crystal & space group & system & functional & θ$_D$^el [K] \\
\hline
magnesium zirconium nitride MgZr$_4$N$_5$ & Immm & - & PBEsol & 733.0 \\
Be1 P1 Pb1 Sb1 & Cc & - & HSE06 & 280.5 \\
Ti-Cr-Ni compound TiCrNi$_6$ & Pmm2 & - & PET-OMat-S (machine-learned potential) & 483.7 \\
Na2Mo2O7 & P-1 & - & PBE0-1/3 & 256.5 \\
orthorhombic WMoIr₂Ru₄ & Amm2 & - & r²SCAN & 494.9 \\
CaSF & C2/m & - & r²SCAN & 357.6 \\
Sc6 Se4 Te1 & C2/m & - & PBEsol & 327.5 \\
strontium selenide SrSe$_2$ & C2/c & - & r²SCAN & 210.8 \\
CsCl-type PuS & - & - & r²SCAN & 245.2 \\
tantalum tungsten carbide TaWC$_2$ & Imm2 & constrained to the TaWN$_2$ lattice & PBEsol & 591.4 \\
zirconium iron silicide Zr$_2$FeSi$_2$ & C2/m & - & r²SCAN & 551.1 \\
Sc3 Se2 Te2 & C2/m & - & PBEsol & 296.6 \\
Zr2BAs & Cmcm & - & HSE06 & 485.6 \\
As1 I1 Sr2 & R$\bar{3}$m & - & rev-vdW-DF2 & 206.4 \\
Sc-Hf-Pd-Pt compound Sc$_2$Hf$_2$Pd$_9$Pt$_3$ & Fmm2 & - & PET-OMat-S (machine-learned potential) & 323.1 \\
W-Pd-Pt compound W$_2$Pd$_3$Pt$_3$ & C222 & - & HSE06 & 348.8 \\